Computed values

clean TiO₂ anatase (101), ordered monolayer of the thiol C11H24OS (R-SH → RS* + H*, R = 11-hydroxyundecyl, H* on a surface anion), 2.58 molecules/nm², 1 per cell
functional: r2SCAN+rVV10 on rev-vdW-DF2 geometries
remark: not checked against measurements; protons moved, so the layer isn't quite the equation's product
grafting energy per molecule from the vapour onto the ungrafted surface (favourable when negative): -1.83 eV